* one added water molecule (whole or as two hydroxyls) in amorphous In-Ga-Zn oxide (In:Ga:Zn = 1:3:2), at a site beside a void where it rests at charge 0 as two hydroxyls, with O bonded to Ga at 1.89 Å, Zn at 2.00 Å, Zn at 2.28 Å, and O bonded to Ga at 1.94 Å, Zn at 1.99 Å: DFT (r2SCAN) (remark: a learned potential made the glass; not checked against measurements, and a related check on crystals missed; one site in one model) energy of two hydroxyls relative to the intact molecule -0.91 eV
* the gas-phase dissociation SiHBr2 → SiHBr + Br: PBE0-D3(BJ)//ωB97X-D3(BJ) (remark: not checked against measurements) bond dissociation energy (BDE) at 0 K 2.85 eV
* bare (0001)-oriented α-Al2O3 substrate, ordered monolayer of the sulfonic acid C8H18O3S (R-SO3H → RSO3* + H*, R = octyl, H* on a surface anion), packing density 3.41 molecules/nm², 2 per supercell: rev-vdW-DF2 number of gauche defects in the tails 0 per cell, mean count of surface attachment bonds 1.5 per molecule, mean O_ads–Al_surf bond length 1.83 angstrom
* zircon (ZrSiO4), hydrogen interstitial next to the hydrogen interstitial, charge-state-specific ground-state geometry: DD-r²SCAN (remark: not checked against measurements) relaxation volume ΔV_rel of the 0 charge state 3.4 Å³, biaxial strain coefficient of the formation energy, (001) plane, tensile strain positive, charge state q = 0 -113 meV/%, slope of defect formation energy vs. axial tensile strain, uniaxial stress in the [100] direction, q = 0 -54 meV/%
* W in Im-3m, under (110)[001] shear, all other stress components relaxed: DFT (r2SCAN) (remark: not checked against measurements) engineering shear strain γm corresponding to the stress maximum 31.5 %
* amorphous oxide with a metal composition of In:Ga:Zn = 2:2:1, O atom (bonded to 4 In; 2.73 Å from the defect) at interstitial H (charge -1; as a hydroxyl; nearest metals Ga at 2.6 Å, In at 2.6 Å, Ga at 2.6 Å, In at 2.7 Å and Ga at 3.1 Å): DFT (r2SCAN) (remark: not checked against measurements; a learned potential made the glass; it may ionize in a larger cell; metals trap two of the electrons, and in HSE06 such forms are almost never as stable as charge +1; without the cell's charged background, about 0.2 eV higher per unit of positive charge; with the core hole its sign may differ) initial-state chemical shift of the O 1s binding energy from its mean in the defect-free film 0.06 eV, initial-state chemical shift of the O 1s XPS binding energy from the same atom's defect-free value -0.08 eV
* non-crystalline Si2N2O, reaction Si-O + HCl → Si-Cl + H-O of one molecule with one Si-O bond, one site picked for a low-lying TS, d(Si–O) = 1.63 Å, ∠Si–O–Si = 122°, attacked Si bound to 3 O + 1 N, leaving O to 2 Si: transition-state theory on r²SCAN+rVV10 (remark: not checked against measurements; a learned potential made the glass; the attacked bond doesn't fully break; no tunnelling or back reaction) log10(A/s⁻¹) at 900 °C (ZPE term included in A) 13.2
* amorphous In-Ga oxide (In:Ga = 1:2), O atom (bonded to 1 In and 2 Ga; 2.71 Å from the defect) at an O vacancy holding one H (charge -1; as H on metal; the missing O was bonded to 4 Ga; nearest metals Ga at 1.7 Å, Ga at 2.0 Å, Ga at 2.2 Å, Ga at 2.2 Å and Ga at 3.3 Å): HSE06 on r²SCAN geometries (remark: such values missed their lab check; a learned potential made the glass; it may ionize in a larger cell; metals trap two of the electrons, and in HSE06 such forms are almost never as stable as charge +1) ¹⁷O quadrupole coupling C_Q (eQV_zz/h) 5.53 MHz